First-principles data

free pair of neutral potassium and iron atoms, pair energy minus the sum of the isolated-atom energies, lowest state found; scalar-relativistic ωB97M-V (remark: not checked against measurements); interaction energy (1.8 Å apart): 2.801 eV; interaction energy (2 Å apart): 1.314 eV; interaction energy (2.2 Å apart): 0.503 eV; interaction energy (2.4 Å apart): 0.033 eV